wurtzite GaN [P6_3mc, #186], defect pair of a beryllium substitutional on gallium and an oxygen substitutional on nitrogen, 0 charge state, C_3v configuration by RPBE at r2SCAN's lattice → average distance between the defect Be atom and 3 neighboring N atoms 1.745 Å, average distance between the defect O atom and 3 neighboring Ga atoms 1.995 Å